Sn replacing Ni at the Σ9 (221) symmetric tilt boundary about [1-10] in CsCl-type NiAl, most stable site, one solute atom per 0.74 nm² | r2SCAN | shortest Sn-Ni distance from the solute: 2.48 Å | shortest Sn-Al distance from the solute: 2.62 Å | Bader charge of the Sn solute: -1.07 e | Voronoi volume of the Sn solute: 14.8 Å³